Calculated properties

| Formula | Space group | Theory | Calculated bandgap [eV] |
|---|---|---|---|
| trigonal TiSnBO₃N | #143 | HSE06 | 2.50 |
| orthorhombic NaLi₂AlS₃ | #62 | HSE06+D3 | 4.94 |
| tetragonal MgGa₂SnN₄ | #114 | r2SCAN | 1.41 |
| monoclinic ordered MoTe₁.₅Se₀.₅ | #6 | HSE06 | 0.00 |